First-principles data

Calculations on Ga<sub>3</sub>Sc<sub>5</sub> [P6<sub>3</sub>/mcm, #193] with r²SCAN yield a volume-normalised absorption cross-section of a small spherical particle in water over 400–700 nm of 23 μm²/μm³ and a volume-normalised absorption cross-section of a small spherical particle in water over 700–1350 nm of 5.9 μm²/μm³.
Calculations on La3Ni2Cu2Si4 [Immm] with r²SCAN yield a volume-normalised absorption cross-section of a small spherical particle in water over 400–700 nm of 17 μm²/μm³ and a volume-normalised absorption cross-section of a small spherical particle in water over 700–1350 nm of 8.1 μm²/μm³.
Calculations on CuPd<sub>3</sub>Zn [Cmcm, #63] with r²SCAN yield a volume-normalised absorption cross-section of a small spherical particle in water over 400–700 nm of 20 μm²/μm³ and a volume-normalised absorption cross-section of a small spherical particle in water over 700–1350 nm of 5.0 μm²/μm³.
Calculations on PdRu<sub>6</sub>Ta<sub>5</sub> [Immm, #71] with r²SCAN yield a volume-normalised absorption cross-section of a small spherical particle in water over 400–700 nm of 6.7 μm²/μm³ and a volume-normalised absorption cross-section of a small spherical particle in water over 700–1350 nm of 3.0 μm²/μm³.
Calculations on Hf2Fe3Pt [P63/mmc] with r²SCAN yield a volume-normalised absorption cross-section of a small spherical particle in water over 400–700 nm of 13 μm²/μm³ and a volume-normalised absorption cross-section of a small spherical particle in water over 700–1350 nm of 3.4 μm²/μm³.
With r²SCAN, we obtain for CFePtSc<sub>2</sub> [P4/mmm, #123] a volume-normalised absorption cross-section of a small spherical particle in water over 400–700 nm of 17 μm²/μm³ and a volume-normalised absorption cross-section of a small spherical particle in water over 700–1350 nm of 7.7 μm²/μm³.
With r²SCAN, we obtain for YPtSn2 [P4/nmm] a volume-normalised absorption cross-section of a small spherical particle in water over 400–700 nm of 16 μm²/μm³ and a volume-normalised absorption cross-section of a small spherical particle in water over 700–1350 nm of 5.7 μm²/μm³.
Calculations on Ba3Sn2Bi2 [C2/m] with r2SCAN+rVV10 yield a volume-normalised absorption cross-section of a small spherical particle in water over 400–700 nm of 16 μm²/μm³ and a volume-normalised absorption cross-section of a small spherical particle in water over 700–1350 nm of 6.9 μm²/μm³.
Calculations on Ag2Al3 [P-1] with r²SCAN yield a volume-normalised absorption cross-section of a small spherical particle in water over 400–700 nm of 9.8 μm²/μm³ and a volume-normalised absorption cross-section of a small spherical particle in water over 700–1350 nm of 1.7 μm²/μm³.
Calculations on AlC<sub>2</sub>Hf<sub>4</sub>In [P-6m2, #187] with r²SCAN yield a volume-normalised absorption cross-section of a small spherical particle in water over 400–700 nm of 15 μm²/μm³ and a volume-normalised absorption cross-section of a small spherical particle in water over 700–1350 nm of 5.9 μm²/μm³.
With r²SCAN, we obtain for ZnGeAsP [R3m] a volume-normalised absorption cross-section of a small spherical particle in water over 400–700 nm of 5.5 μm²/μm³ and a volume-normalised absorption cross-section of a small spherical particle in water over 700–1350 nm of 2.1 μm²/μm³.
Calculations on La<sub>4</sub>Ni<sub>2</sub>Zn<sub>3</sub> [P2/m, #10] with r²SCAN yield a volume-normalised absorption cross-section of a small spherical particle in water over 400–700 nm of 19 μm²/μm³ and a volume-normalised absorption cross-section of a small spherical particle in water over 700–1350 nm of 5.3 μm²/μm³.
Calculations on P<sub>2</sub>SnZr<sub>5</sub> [I4/mcm, #140] with r²SCAN yield a volume-normalised absorption cross-section of a small spherical particle in water over 400–700 nm of 17 μm²/μm³ and a volume-normalised absorption cross-section of a small spherical particle in water over 700–1350 nm of 5.6 μm²/μm³.
With r2SCAN+rVV10, we obtain for AsAtPb<sub>2</sub> [R-3m, #166] a volume-normalised absorption cross-section of a small spherical particle in water over 400–700 nm of 6.4 μm²/μm³ and a volume-normalised absorption cross-section of a small spherical particle in water over 700–1350 nm of 1.5 μm²/μm³.
Calculations on Cu<sub>6</sub>NiZn<sub>5</sub> [Immm, #71] with r²SCAN yield a volume-normalised absorption cross-section of a small spherical particle in water over 400–700 nm of 22 μm²/μm³ and a volume-normalised absorption cross-section of a small spherical particle in water over 700–1350 nm of 2.1 μm²/μm³.
Calculations on AgAu<sub>2</sub>Mn [Fm-3m, #225] with r²SCAN yield a volume-normalised absorption cross-section of a small spherical particle in water over 400–700 nm of 24 μm²/μm³ and a volume-normalised absorption cross-section of a small spherical particle in water over 700–1350 nm of 3.0 μm²/μm³.
Calculations on IrPtSi<sub>4</sub>Y<sub>2</sub> [Amm2, #38] with r²SCAN yield a volume-normalised absorption cross-section of a small spherical particle in water over 400–700 nm of 19 μm²/μm³ and a volume-normalised absorption cross-section of a small spherical particle in water over 700–1350 nm of 6.7 μm²/μm³.
Calculations on Ag<sub>6</sub>Au<sub>2</sub>Ga [C2/m, #12] with r²SCAN yield a volume-normalised absorption cross-section of a small spherical particle in water over 400–700 nm of 27 μm²/μm³ and a volume-normalised absorption cross-section of a small spherical particle in water over 700–1350 nm of 2.2 μm²/μm³.
With r2SCAN+rVV10, we obtain for Ti3CTe3 [P21/m] a volume-normalised absorption cross-section of a small spherical particle in water over 400–700 nm of 14 μm²/μm³ and a volume-normalised absorption cross-section of a small spherical particle in water over 700–1350 nm of 6.0 μm²/μm³.
Calculations on W13Mo3 [Amm2] with r²SCAN yield a volume-normalised absorption cross-section of a small spherical particle in water over 400–700 nm of 10 μm²/μm³ and a volume-normalised absorption cross-section of a small spherical particle in water over 700–1350 nm of 5.5 μm²/μm³.
With r²SCAN, we obtain for Ca4Ge5Si2 [P2/m] a volume-normalised absorption cross-section of a small spherical particle in water over 400–700 nm of 13 μm²/μm³ and a volume-normalised absorption cross-section of a small spherical particle in water over 700–1350 nm of 8.7 μm²/μm³.
With r²SCAN, we obtain for HfTi4N6 [Cmcm] a volume-normalised absorption cross-section of a small spherical particle in water over 400–700 nm of 8.2 μm²/μm³ and a volume-normalised absorption cross-section of a small spherical particle in water over 700–1350 nm of 15 μm²/μm³.
Calculations on CaPd2Au10 [Fmmm] with r²SCAN yield a volume-normalised absorption cross-section of a small spherical particle in water over 400–700 nm of 22 μm²/μm³ and a volume-normalised absorption cross-section of a small spherical particle in water over 700–1350 nm of 4.9 μm²/μm³.
With r²SCAN, we obtain for Ni2RhSi2 [C2/m] a volume-normalised absorption cross-section of a small spherical particle in water over 400–700 nm of 14 μm²/μm³ and a volume-normalised absorption cross-section of a small spherical particle in water over 700–1350 nm of 5.9 μm²/μm³.